{"formula": "short-circuited Rh(111)/Hf0.5Zr0.5O2(111)/Rh(111) capacitor with the film in the ferroelectric Pca2_1 phase", "case": "6 cation planes thick, ordered alloy, fcc Rh strained to fit the film, abrupt single-domain model, polarization counted from cubic fluorite, with 1/2 O removed for each outermost cation at its top interface, polarized away from the top interface, at the interface that the polarization points toward", "xc": "r2SCAN+rVV10", "remark": "not checked against measurements", "areal density of contacts from the film's Hf to the electrode's Rh [per nm²]": 13.3, "shortest length of contacts from the film's Hf to the electrode's Rh [Å]": 2.89, "mean length of contacts from the film's Hf to the electrode's Rh [Å]": 3.22}